Calculated properties

Experiment gives ZrSi (FeB type, Pnma) a formation enthalpy of -37 kcal/mol (298 K). cubic ZrSi in Pm-3m was studied in RPA@r2SCAN, where its enthalpy of formation equals -0.30 eV/atom.

Within r²SCAN, tetragonal LiBS2 in I-42d is found to have an enthalpy of formation of -0.94 eV/atom.

trigonal Ag3Ga3S3Te2Se in P31m was studied in rVV10, where its enthalpy of formation equals -0.15 eV/atom.

Zn2SSe in I-42d was studied in PET-OMat-S (machine-learned potential), where its enthalpy of formation equals -0.76 eV/atom.

tetragonal Hf2MoCu in P4/mmm was studied in rev-vdW-DF2, where its enthalpy of formation equals -0.15 eV/atom.

rhombohedral As2SSe2 in R-3m was studied in PET-OMAD-S+D3(BJ) (machine-learned potential), where its enthalpy of formation equals -0.17 eV/atom.

Within BLYP, orthorhombic Sn3SeTe2 in Immm (remark: doubtful: it includes the strain energy of another functional's geometry) is found to have an enthalpy of formation of -0.24 eV/atom.

Within LDA, orthorhombic BaGa2Al4 in Cmmm is found to have an enthalpy of formation of -0.25 eV/atom.

rhombohedral Cs2Na2HgP2 in R-3m was studied in r2SCAN+D3(BJ), where its enthalpy of formation equals -0.41 eV/atom.

Within HSE, rhombohedral Pb3Zn2SeTe4 in R3m is found to have an enthalpy of formation of -0.40 eV/atom.

Within r²SCAN, orthorhombic Mg5CdHfO8 in Immm is found to have an enthalpy of formation of -2.77 eV/atom.

cubic KMgRhH6 in F-43m was studied in r2SCAN+SOC, where its enthalpy of formation equals -0.28 eV/atom.